Simulation summary

C/RhSi(010), MnP-type substrate, one adsorbed C atom per cell, surface area per cell: 142 Å² by DFT (r2SCAN) -> mean Rh-C bond length between added atoms and the substrate 1.95 Å, mean Si-C bond length between added atoms and the substrate 1.81 Å